First-principles data

According to r2SCAN ΔSCF, an O atom (neighbours Zn at 1.94 Å (which has 4 O), Zn at 1.95 Å (4 O), Zn at 2.04 Å (4 O), In at 2.23 Å (3 O); 3.5 Å from the defect) at an O vacancy holding one H (charge -1; as H on metal; the missing O was bonded to 1 In, 1 Ga and 1 Zn; nearest metals In at 1.7 Å, Zn at 1.8 Å, Ga at 2.3 Å, In at 3.7 Å and In at 4.2 Å) in InGaZnO4 (amorphous, low density, 4.75 g/cm³) (remark: not checked against measurements; a learned potential made the glass; metals trap two of the electrons, and in HSE06 such forms are almost never as stable as charge +1; without the cell's charged background, about 0.2 eV higher per unit of positive charge) has a core-level O 1s binding-energy shift (relative to its element's mean in the defect-free film) of -0.28 eV.